Simulation summary

[PBEsol on r2SCAN geometries] RuSi (Pm-3m), Al diffusing by the vacancy mechanism, substitutional on the Si site, paired with V_Si (remark: the same calculation in r2SCAN missed its lab check): activation energy of diffusion at a fixed vacancy concentration = 2.64 eV